Relaxed structures from a DFT study of Zn on Hf's site near the interface of amorphous HfO2 on amorphous In3GaZn2O8

They can include metastable forms and reference structures, such as a clean host or a free molecule. Learned potentials proposed many of the starting structures, and made any amorphous part.

A periodic cell (Ga10Hf39In30O160Zn21, charge +1, net moment 1 μB), relaxed in r2SCAN:
260
Lattice="11 0 0 0 11 0 0 0 26.6804" pbc="T T T"
O 7.939 0.988 0.009
O 4.377 5.829 0.336
In 1.689 9.347 0.265
O 5.297 0.073 0.54
Ga 0.887 4.083 0.707
O 3.464 8.36 0.666
O 10.545 5.398 0.895
In 9.68 1.839 0.969
Zn 5.052 1.951 1.022
O 0.4 7.829 1.116
O 7.01 5.332 1.461
Zn 6.929 7.421 1.476
O 7.49 9.632 1.496
O 8.883 7.333 1.605
In 9.647 9.391 1.822
O 0.613 2.655 1.924
O 1.976 5.071 1.949
In 4.863 9.524 1.938
In 1.893 0.982 2.045
O 0.714 10.23 1.98
In 3.676 6.551 2.099
Zn 7.225 0.446 2.181
In 8.907 5.257 2.328
O 3.602 2.197 2.395
Ga 0.746 6.466 2.368
O 9.249 0.422 2.485
O 6.408 2.288 2.518
Zn 5.944 4.133 2.484
O 9.153 3.198 2.761
O 5.382 7.649 2.784
O 3.17 10.433 2.954
Zn 3.038 3.834 3.275
O 2.128 7.348 3.273
O 4.608 5.053 3.471
O 5.83 10.717 3.508
O 10.551 5.894 3.653
In 1.59 9.252 3.747
Zn 4.33 0.916 3.786
Zn 7.76 2.397 3.946
O 10.292 9.083 3.921
In 0.003 3.437 3.97
O 0.714 1.309 4.25
O 7.926 5.624 4.234
In 9.984 0.136 4.509
In 5.782 6.582 4.665
In 9.267 7.362 4.669
O 1.885 3.909 4.803
O 7.303 8.08 4.892
O 8.042 0.678 4.951
In 6.67 9.942 5.296
O 3.535 1.365 5.438
O 9.816 3.662 5.65
O 7.075 3.076 5.661
O 3.871 6.889 5.733
Ga 8.103 4.636 5.837
O 1.896 9.202 5.813
In 1.573 1.292 6.202
In 2.633 5.242 6.217
O 6.322 5.47 6.34
O 4.773 9.701 6.336
O 10.732 0.068 6.514
O 9.919 7.943 6.554
Ga 3.415 8.437 6.596
Ga 4.276 0.418 6.84
Zn 5.508 3.569 6.832
In 7.654 1.421 6.951
Zn 0.329 9.189 6.961
O 7.484 10.346 7.198
O 5.587 1.558 7.397
O 8.808 5.327 7.443
O 3.827 4.176 7.492
O 1.024 5.54 7.453
In 10.567 3.997 7.671
O 2.751 0.359 7.848
O 0.871 2.303 7.929
Ga 9.154 7.068 7.932
O 9.095 2.312 8.095
Zn 6.458 6.022 8.139
O 2.981 8.079 8.404
In 10.354 0.578 8.553
O 6.369 4.041 8.785
O 7.555 7.561 8.754
O 0.551 9.741 8.87
Zn 1.427 6.68 8.975
In 7.056 9.678 9.087
O 10.415 7.008 9.282
Zn 5.429 1.296 9.39
Zn 2.136 2.026 9.368
In 4.36 4.437 9.529
In 2.674 9.922 9.454
O 4.968 10.369 9.597
O 7.294 1.152 9.709
O 5.335 6.392 9.747
O 9.098 10.014 9.721
In 8.031 3.323 9.765
O 10.043 4.239 9.805
O 4.016 2.435 9.894
O 2.686 5.614 10.199
Ga 10.539 8.771 10.252
O 10.452 1.202 10.515
O 2.322 0.499 10.738
In 3.746 7.34 10.687
O 1.333 7.902 10.738
Ga 9.798 5.893 10.794
In 6.996 7.051 11.018
In 8.553 0.532 11.244
O 1.667 2.98 11.186
O 8 5.246 11.199
O 6.663 9.099 11.168
O 9.166 7.645 11.318
In 10.623 3.034 11.606
O 3.531 9.153 11.582
Ga 5.15 10.121 11.569
Zn 0.761 0.35 11.809
O 8.51 2.662 11.778
In 3.591 1.931 11.932
O 4.054 4.059 12.12
In 2.055 4.813 12.092
O 10.83 9.657 12.07
O 5.458 0.887 12.236
O 10.874 5.217 12.189
O 5.254 6.799 12.452
In 1.335 8.284 12.796
Zn 8.088 4.188 12.924
In 9.12 8.746 13.09
O 8.161 10.701 13.083
O 10.832 1.48 13.151
Ga 4.995 5.142 13.228
O 2.26 6.451 13.447
O 2.658 0.967 13.571
O 5.22 9.855 13.666
O 6.417 4.15 13.79
O 10.654 7.486 13.919
Zn 5.8 8.01 13.935
O 1.228 3.837 13.96
O 7.66 7.634 13.998
Hf 6.339 0.443 14.225
O 9.315 4.431 14.423
Hf 0.066 5.568 14.404
Zn 3.406 10.308 14.357
Zn 9.705 0.63 14.536
Hf 1.249 1.943 14.65
O 2.2 8.775 14.69
O 4.337 5.33 14.989
O 5.178 1.953 15.082
O 0.421 0.021 15.418
O 8.044 0.467 15.407
Hf 3.078 6.956 15.379
Zn 8.303 6.784 15.546
O 10.313 2.451 15.579
O 4.838 7.994 15.636
Hf 5.795 3.908 15.751
O 1.489 5.82 15.958
O 9.969 5.968 16.247
O 5.808 10.787 16.173
O 2.404 2.37 16.256
O 3.069 10.749 16.282
O 7.428 2.804 16.41
O 7.059 5.395 16.361
Hf 9.146 3.948 16.512
Hf 1.332 9.747 16.676
Hf 4.313 1.23 16.862
O 7.598 7.944 17.026
Hf 5.755 8.941 17.168
Hf 7.75 0.929 17.329
O 4.632 3.413 17.328
O 2.446 7.852 17.29
O 10.756 8.312 17.367
O 0.071 4.079 17.595
Hf 0.613 6.452 17.711
O 9.432 10.7 17.679
Hf 1.973 3.329 17.934
O 9.241 2.108 18.203
O 5.908 1.278 18.34
O 8.581 4.679 18.293
Hf 7.033 6.061 18.333
Hf 8.996 8.82 18.338
O 5.259 7.377 18.379
O 4.446 9.892 18.495
O 7.174 10.013 18.496
O 1.254 10.675 18.465
O 3.351 1.902 18.713
O 2.138 5.184 18.744
O 0.867 2.125 19.135
Hf 10.45 0.562 19.244
O 5.929 4.852 19.324
Hf 3.56 8.136 19.362
Hf 5.224 3.033 19.451
Hf 10.031 3.678 19.472
O 10.638 5.865 19.521
O 8.295 7.201 19.496
O 1.434 7.705 19.722
O 9.989 9.479 19.982
Hf 5.868 10.636 20.028
Hf 2.46 0.657 20.09
O 6.788 2.474 20.533
O 9.794 1.939 20.713
Hf 1.49 5.776 20.673
O 3.575 6.568 20.655
O 2.681 9.685 20.71
O 4.48 0.969 20.755
O 8.709 4.493 20.783
O 5.059 8.97 20.856
O 0.603 0.168 21.007
O 0.479 3.983 21.041
O 4.244 3.672 21.143
Hf 9.253 6.355 21.161
Hf 0.663 9.063 21.195
O 7.338 10.638 21.327
O 2.281 1.894 21.716
O 0.063 6.989 21.888
Hf 7.478 3.476 22.041
Hf 0.309 2.121 22.102
O 7.996 7.625 22.113
Hf 4.367 5.466 22.208
O 6.389 5.184 22.398
O 2.234 5.644 22.564
Hf 3.892 9.061 22.589
Hf 4.127 2.152 22.714
Hf 8.134 9.545 22.689
O 4.467 0.027 22.787
O 1.93 8.563 22.811
O 10.143 9.421 22.8
O 8.843 5.37 23.12
O 4.782 7.328 23.214
O 6.176 2.366 23.309
O 8.87 2.604 23.342
O 0.515 0.676 23.725
O 4.014 4.057 23.658
O 0.459 3.245 23.802
Hf 7.239 6.591 23.809
Hf 1.338 6.888 23.857
O 7.151 8.665 24.276
O 8.48 10.93 24.3
O 3.157 1.657 24.435
Hf 9.776 4.178 24.545
O 3.864 9.297 24.688
Hf 10.428 10.252 24.705
Hf 7.476 1.794 24.786
O 10.915 5.917 24.911
O 5.729 5.846 24.999
O 5.993 0.256 25.085
O 2.812 6.389 25.075
O 0.56 8.536 25.231
Hf 1.246 1.825 25.271
Zn 4.016 0.135 25.448
O 8.358 6.339 25.524
Hf 4.489 7.515 25.545
O 8.09 3.563 25.56
Hf 3.909 4.416 25.626
Hf 7.253 9.893 26.112
O 10.858 0.516 26.22
O 10.652 3.096 26.194
O 2.229 3.51 26.233
O 9.252 9.144 26.204
O 5.356 3.206 26.303
Zn 6.804 4.801 26.315
Hf 10.018 7.129 26.361
O 2.379 0.387 26.627
O 6.018 8.321 26.634

A periodic cell (Ga10Hf39In30O160Zn21, charge -2), relaxed in r2SCAN:
260
Lattice="11 0 0 0 11 0 0 0 26.6804" pbc="T T T"
O 5.097 3.268 0.074
O 2.6 0.679 0.194
In 1.705 9.533 0.241
O 4.291 5.911 0.335
Zn 4.377 1.567 0.66
Ga 0.838 4.065 0.697
O 10.481 5.36 0.842
O 3.401 8.416 0.751
O 5.465 10.96 0.8
In 9.605 1.9 1.08
O 0.383 7.862 1.101
O 6.93 5.301 1.445
Zn 6.915 7.5 1.495
O 7.563 9.593 1.528
O 8.873 7.303 1.601
In 9.662 9.41 1.806
O 1.92 5.077 1.942
O 0.53 2.706 1.972
Zn 5.668 3.881 1.984
O 0.716 10.239 2.039
Zn 7.04 0.42 2.143
In 3.646 6.563 2.134
In 4.714 9.57 2.127
In 1.82 1.027 2.294
In 8.811 5.257 2.309
Ga 0.705 6.482 2.326
O 3.512 2.255 2.444
O 9.219 0.434 2.523
O 6.242 2.188 2.766
O 9.067 3.218 2.803
O 5.363 7.663 2.802
O 3.108 10.484 3.156
Zn 3.008 3.897 3.309
O 2.077 7.307 3.313
O 4.628 5.016 3.35
O 10.526 5.864 3.616
Zn 4.604 1.216 3.747
O 5.807 10.655 3.663
In 1.568 9.214 3.791
O 10.278 9.079 3.94
Zn 7.684 2.381 3.993
In 10.953 3.545 3.973
O 0.672 1.377 4.269
O 7.938 5.618 4.266
In 9.969 0.146 4.521
In 5.797 6.476 4.593
In 9.251 7.357 4.661
O 1.86 3.898 4.864
O 8.052 0.669 5.027
O 7.282 8.021 4.95
O 3.592 1.419 5.405
In 6.681 9.892 5.364
O 9.82 3.715 5.687
O 3.885 6.851 5.743
O 7.093 3.061 5.751
Ga 8.088 4.634 5.869
O 1.887 9.096 5.858
In 1.615 1.414 6.17
In 2.632 5.242 6.259
O 6.292 5.444 6.344
O 4.777 9.667 6.425
O 10.782 0.093 6.514
O 9.905 7.949 6.551
Ga 3.432 8.396 6.618
Ga 4.269 0.412 6.787
Zn 5.495 3.54 6.864
In 7.655 1.397 7.003
Zn 0.318 9.2 6.966
O 7.509 10.317 7.249
O 5.58 1.521 7.42
O 3.813 4.153 7.529
O 8.77 5.345 7.48
O 1.014 5.569 7.475
In 10.555 4.027 7.697
O 2.738 0.39 7.798
O 0.882 2.351 7.925
Ga 9.116 7.099 7.931
O 9.106 2.315 8.119
Zn 6.45 6.018 8.134
O 3 8.077 8.449
In 10.392 0.596 8.554
O 6.362 4.027 8.804
O 7.524 7.576 8.761
O 0.554 9.743 8.877
Zn 1.391 6.697 9.004
In 7.045 9.695 9.133
O 10.372 7.031 9.28
Zn 5.416 1.291 9.407
Zn 2.124 2.067 9.381
In 2.677 9.974 9.414
In 4.365 4.43 9.569
O 4.923 10.378 9.621
O 7.288 1.139 9.725
O 5.338 6.379 9.749
O 9.103 10.026 9.744
In 8.037 3.332 9.774
O 10.046 4.254 9.816
O 4.008 2.432 9.911
O 2.686 5.628 10.187
Ga 10.532 8.786 10.275
O 10.469 1.23 10.513
In 3.744 7.371 10.62
O 2.3 0.521 10.718
O 1.275 7.863 10.747
Ga 9.787 5.921 10.793
In 6.987 7.057 11.04
O 1.659 3.013 11.178
O 7.994 5.258 11.175
O 6.589 9.082 11.154
In 8.589 0.557 11.262
O 9.145 7.667 11.343
In 10.624 3.053 11.645
O 3.468 9.146 11.578
Ga 5.098 10.121 11.594
O 8.505 2.686 11.78
Zn 0.781 0.379 11.863
In 3.56 1.943 11.956
O 4.051 4.079 12.092
In 2.048 4.85 12.08
O 10.839 9.678 12.066
O 5.415 0.89 12.237
O 10.869 5.254 12.174
O 5.251 6.81 12.453
In 1.377 8.325 12.789
Zn 8.093 4.233 12.921
O 8.068 10.671 13.033
In 9.135 8.784 13.121
O 10.787 1.48 13.155
Ga 4.983 5.152 13.222
O 2.254 6.465 13.44
O 2.577 0.969 13.546
O 5.181 9.844 13.647
O 6.409 4.157 13.758
O 1.199 3.873 13.919
O 10.686 7.551 13.923
Zn 5.811 8.016 13.944
O 7.672 7.648 14.002
Hf 6.349 0.411 14.214
O 9.271 4.609 14.397
Hf 0.075 5.631 14.389
Zn 3.372 10.365 14.358
Zn 9.767 0.696 14.707
Hf 1.165 2.017 14.696
O 2.259 8.765 14.683
O 4.328 5.31 14.973
O 5.212 1.944 15.053
O 8.057 0.421 15.399
Hf 3.102 6.957 15.384
O 0.462 10.913 15.37
Zn 8.306 6.721 15.53
O 4.876 7.967 15.65
O 10.422 2.4 15.686
Hf 5.834 3.911 15.738
O 1.516 5.809 15.946
O 5.806 10.755 16.14
O 2.463 2.417 16.197
O 7.504 2.813 16.339
O 10.023 5.978 16.251
O 3.083 10.764 16.287
Hf 9.272 3.892 16.417
O 6.972 5.455 16.354
Hf 1.357 9.731 16.678
Hf 4.338 1.24 16.829
O 7.643 7.949 17.013
Hf 5.798 8.928 17.175
Hf 7.789 0.941 17.328
O 4.69 3.409 17.312
O 2.475 7.833 17.277
O 10.788 8.303 17.38
O 0.106 4.103 17.609
Hf 0.637 6.436 17.708
O 9.469 10.697 17.658
Hf 1.991 3.331 17.898
O 8.618 4.65 18.205
O 5.946 1.286 18.293
O 9.213 2.078 18.278
Hf 7.079 6.021 18.333
Hf 9.022 8.82 18.327
O 5.3 7.374 18.392
O 4.48 9.884 18.49
O 7.202 10.027 18.492
O 1.274 10.673 18.462
O 3.343 1.898 18.635
O 2.181 5.168 18.741
O 0.885 2.131 19.108
Hf 10.474 0.564 19.245
O 5.96 4.831 19.314
Hf 3.618 8.125 19.391
Hf 5.24 3.003 19.453
Hf 10.035 3.675 19.453
O 10.664 5.869 19.514
O 8.336 7.196 19.486
O 1.482 7.697 19.722
O 10.005 9.489 19.977
Hf 5.862 10.662 20.022
Hf 2.499 0.681 20.071
O 6.834 2.501 20.516
O 4.528 1.077 20.632
O 9.837 1.937 20.72
O 8.706 4.514 20.737
Hf 1.518 5.761 20.668
O 3.613 6.559 20.683
O 2.717 9.703 20.695
O 5.074 8.975 20.851
O 0.641 0.169 20.999
O 0.484 3.987 21.034
O 4.287 3.688 21.16
Hf 9.275 6.352 21.167
Hf 0.703 9.067 21.171
O 7.332 10.648 21.326
O 2.309 1.905 21.704
O 0.092 6.959 21.88
Hf 7.489 3.514 22.042
Hf 0.327 2.129 22.12
O 8.012 7.625 22.097
Hf 4.365 5.455 22.269
O 6.388 5.219 22.381
O 2.241 5.612 22.558
Hf 3.904 9.114 22.592
Hf 4.183 2.089 22.666
Hf 8.178 9.555 22.66
O 1.941 8.549 22.785
O 10.206 9.367 22.75
O 4.362 10.984 22.881
O 8.815 5.35 23.119
O 6.222 2.369 23.274
O 8.938 2.62 23.268
O 4.859 7.37 23.262
O 0.526 0.697 23.725
O 4.054 4.005 23.689
O 0.489 3.25 23.822
Hf 7.178 6.645 23.792
Hf 1.326 6.874 23.847
O 7.201 8.716 24.239
O 8.645 10.951 24.194
O 3.196 1.682 24.464
Hf 9.785 4.136 24.528
Hf 7.567 1.686 24.708
Hf 10.495 10.179 24.652
O 3.665 9.218 24.802
O 10.891 5.887 24.889
Zn 4.243 0.064 24.952
O 6.155 0.279 25.029
O 5.702 5.793 25.012
O 2.813 6.332 25.026
O 0.556 8.436 25.206
Hf 1.342 1.776 25.307
O 8.05 3.534 25.506
O 8.326 6.38 25.502
Hf 3.891 4.442 25.649
Hf 4.436 7.519 25.616
O 0.246 0.2 26.213
O 10.622 2.92 26.19
O 2.156 3.578 26.189
O 9.258 9.147 26.166
Hf 7.203 9.919 26.155
Zn 6.962 4.941 26.26
Hf 10.02 7.148 26.333
O 8.093 0.955 26.632
O 6.049 8.269 26.566

A periodic cell (Ga10Hf39In30O160Zn21, net moment 2 μB), relaxed in r2SCAN:
260
Lattice="11 0 0 0 11 0 0 0 26.6804" pbc="T T T"
O 7.941 0.974 0.008
O 4.376 5.828 0.337
In 1.688 9.337 0.256
O 5.283 0.077 0.534
Ga 0.885 4.078 0.712
O 3.463 8.356 0.661
O 10.539 5.391 0.9
In 9.675 1.837 0.974
Zn 5.047 1.948 1.039
O 0.401 7.821 1.117
O 7.015 5.33 1.459
Zn 6.923 7.413 1.474
O 7.475 9.633 1.494
O 8.877 7.329 1.594
In 9.629 9.389 1.814
O 0.613 2.65 1.933
O 1.975 5.077 1.94
In 4.861 9.525 1.928
In 1.893 0.981 2.027
O 0.693 10.236 1.955
In 3.669 6.555 2.098
Zn 7.215 0.45 2.186
In 8.906 5.255 2.341
O 3.6 2.189 2.414
Ga 0.74 6.461 2.373
O 9.234 0.421 2.486
O 6.425 2.3 2.507
Zn 5.942 4.138 2.481
O 9.155 3.196 2.771
O 5.376 7.651 2.777
O 3.154 10.427 2.932
Zn 3.04 3.837 3.273
O 2.118 7.356 3.268
O 4.609 5.057 3.464
O 5.808 10.727 3.5
O 10.536 5.912 3.655
In 1.551 9.26 3.708
Zn 4.284 0.887 3.819
O 10.263 9.084 3.908
Zn 7.748 2.417 3.962
In 0.005 3.411 3.992
O 7.911 5.62 4.247
O 0.697 1.29 4.266
In 9.951 0.132 4.512
In 5.768 6.589 4.671
In 9.249 7.364 4.674
O 1.876 3.963 4.775
O 7.289 8.093 4.87
O 8.011 0.689 4.955
In 6.646 9.949 5.291
O 3.502 1.342 5.471
O 7.055 3.091 5.681
O 9.803 3.659 5.652
O 3.835 6.914 5.677
O 1.852 9.3 5.762
Ga 8.091 4.644 5.862
In 1.544 1.159 6.229
In 2.614 5.265 6.221
O 4.748 9.71 6.308
O 6.316 5.508 6.365
O 10.664 0.037 6.518
Ga 3.36 8.471 6.527
O 9.905 7.918 6.561
Ga 4.261 0.411 6.884
Zn 5.499 3.588 6.869
In 7.627 1.42 6.967
Zn 0.315 9.167 6.974
O 7.447 10.344 7.199
O 5.562 1.571 7.414
O 3.824 4.229 7.504
O 8.812 5.3 7.465
O 1.015 5.525 7.474
In 10.579 3.972 7.676
O 2.738 0.296 7.889
O 0.856 2.251 7.926
Ga 9.145 7.04 7.948
O 9.079 2.315 8.091
Zn 6.362 6.053 8.177
O 2.849 8.087 8.265
In 10.318 0.569 8.565
O 6.332 4.071 8.807
O 7.535 7.546 8.755
O 0.499 9.749 8.86
Zn 1.471 6.716 8.973
In 7.024 9.666 9.091
O 10.416 7.008 9.293
Zn 5.409 1.3 9.419
Zn 2.132 1.931 9.358
In 2.641 9.793 9.514
In 4.309 4.451 9.559
O 4.966 10.367 9.595
O 7.279 1.182 9.704
O 9.053 10.013 9.73
In 8.015 3.344 9.756
O 10.046 4.228 9.807
O 5.269 6.421 9.824
O 3.983 2.432 9.893
O 2.644 5.633 10.24
Ga 10.513 8.785 10.257
O 10.431 1.184 10.526
O 2.311 0.443 10.741
O 1.343 8.005 10.712
Ga 9.801 5.892 10.788
In 7.008 7.051 11.002
In 3.752 7.189 11.098
O 1.649 2.947 11.198
O 8.003 5.244 11.173
O 6.647 9.082 11.173
In 8.525 0.544 11.252
O 9.165 7.646 11.338
In 10.602 3.015 11.599
O 3.548 9.146 11.609
Ga 5.15 10.119 11.565
O 8.49 2.674 11.771
Zn 0.765 0.371 11.856
In 3.557 1.907 11.94
O 4.051 4.06 12.098
In 2.026 4.776 12.117
O 10.806 9.676 12.081
O 5.431 0.877 12.238
O 10.866 5.224 12.191
O 5.386 6.746 12.539
In 1.342 8.331 12.794
Zn 8.047 4.195 12.906
In 9.129 8.781 13.108
O 8.073 10.688 13.052
O 10.817 1.494 13.166
O 2.575 6.574 13.207
Ga 4.984 5.087 13.267
O 2.603 0.983 13.581
O 5.209 9.844 13.692
O 6.393 4.07 13.801
O 10.707 7.488 13.887
O 1.224 3.91 13.974
Zn 5.865 8.031 13.976
O 7.718 7.68 14.069
Hf 6.357 0.411 14.228
Zn 3.377 10.355 14.344
O 9.19 4.58 14.421
Hf 10.97 5.572 14.392
Zn 9.766 0.703 14.679
Hf 1.177 2.015 14.709
O 2.235 8.756 14.686
O 4.31 5.273 15.006
O 5.183 1.908 15.107
Hf 3.128 6.965 15.349
O 8.071 0.415 15.41
O 0.469 10.925 15.388
Zn 8.281 6.681 15.559
O 10.418 2.409 15.678
O 4.888 7.955 15.66
Hf 5.806 3.871 15.774
O 1.478 5.895 15.851
O 5.854 10.757 16.201
O 2.445 2.356 16.267
O 9.992 5.93 16.274
O 3.105 10.711 16.298
O 7.471 2.778 16.39
Hf 9.241 3.846 16.443
O 6.947 5.421 16.383
Hf 1.355 9.721 16.669
Hf 4.338 1.186 16.875
O 7.636 7.91 17.045
Hf 5.803 8.906 17.19
Hf 7.773 0.892 17.335
O 2.504 7.808 17.296
O 4.665 3.377 17.363
O 10.797 8.272 17.372
O 0.124 4.083 17.617
Hf 0.641 6.401 17.675
O 9.464 10.664 17.672
Hf 2.003 3.288 17.952
O 8.606 4.623 18.233
O 9.217 2.052 18.282
Hf 7.067 6.006 18.347
Hf 9.037 8.782 18.329
O 5.938 1.25 18.36
O 5.293 7.355 18.407
O 4.478 9.868 18.509
O 7.211 9.986 18.516
O 1.269 10.65 18.477
O 3.372 1.863 18.729
O 2.174 5.164 18.73
O 0.877 2.098 19.145
Hf 10.458 0.537 19.253
Hf 3.581 8.109 19.344
O 5.957 4.819 19.364
Hf 5.246 3.002 19.464
Hf 10.031 3.655 19.454
O 10.657 5.854 19.518
O 8.325 7.173 19.501
O 1.458 7.689 19.731
O 10.005 9.453 19.991
Hf 5.895 10.618 20.035
Hf 2.472 0.623 20.094
O 6.8 2.442 20.561
O 9.815 1.926 20.744
Hf 1.507 5.759 20.656
O 3.596 6.548 20.652
O 2.707 9.659 20.717
O 4.498 0.945 20.768
O 8.704 4.483 20.757
O 5.091 8.956 20.874
O 0.621 0.144 21.018
O 0.49 3.974 21.037
O 4.252 3.65 21.15
Hf 9.277 6.334 21.149
Hf 0.683 9.041 21.191
O 7.365 10.63 21.338
O 2.3 1.876 21.715
O 0.08 6.973 21.893
Hf 7.501 3.463 22.045
Hf 0.332 2.116 22.096
O 8.017 7.601 22.115
Hf 4.378 5.448 22.201
O 6.399 5.165 22.405
O 2.246 5.629 22.557
Hf 3.909 9.049 22.582
Hf 4.139 2.137 22.717
Hf 8.151 9.521 22.688
O 4.476 0.015 22.794
O 1.944 8.55 22.818
O 10.158 9.404 22.808
O 8.852 5.337 23.11
O 4.79 7.31 23.219
O 6.187 2.361 23.32
O 8.875 2.589 23.36
O 0.525 0.666 23.728
O 4.023 4.046 23.663
O 0.46 3.237 23.808
Hf 7.248 6.571 23.803
Hf 1.345 6.871 23.842
O 7.159 8.646 24.274
O 8.486 10.912 24.301
O 3.159 1.652 24.439
Hf 9.777 4.173 24.554
O 3.874 9.287 24.689
Hf 10.435 10.245 24.702
Hf 7.487 1.781 24.785
O 10.926 5.906 24.914
O 5.741 5.836 25.005
O 5.999 0.245 25.084
O 2.817 6.375 25.07
O 0.562 8.527 25.231
Hf 1.246 1.82 25.27
Zn 4.018 0.126 25.44
O 8.376 6.316 25.51
Hf 4.495 7.503 25.537
O 8.094 3.548 25.574
Hf 3.904 4.412 25.628
Hf 7.256 9.882 26.106
O 10.853 0.516 26.218
O 10.655 3.091 26.203
O 2.229 3.502 26.24
O 9.255 9.135 26.206
O 5.346 3.208 26.322
Zn 6.801 4.782 26.319
Hf 10.024 7.12 26.361
O 2.376 0.379 26.622
O 6.019 8.315 26.63
